Simulation summary

rev-vdW-DF2 predicts that the (100) surface of LaRu2GeN (Cmcm) (3.9 Å film) has a vacuum work function of 3.95 eV.
HSE06 predicts that a (101)-oriented film of VPd3Cu2 (thickness ≈ 13 Å, indexed as {301} in the underlying tetragonal cell, Zn substituted for the outermost Cu) has a vacuum work function of 4.16 eV.
r²SCAN+D3(BJ) gives a 2D slab of HfTaSSe3 (Pm) (2-layer stack) (remark: doubtful) a vacuum work function of 5.02 eV.
GGA-PBEsol predicts that the (10-10) face of La3CoAl3Sn2 (P-62m) (film thickness 12.8 Å) has a vacuum work function of 3.19 eV.